With rVV10, we obtain for triclinic Pb$_{4}$H$_{6}$Cl$_{10}$Si$_{4}$ (P$\bar{1}$) (4.5 GPa) a lowest optical phonon frequency at Γ (imaginary shown as negative) of 24.42 cm⁻¹.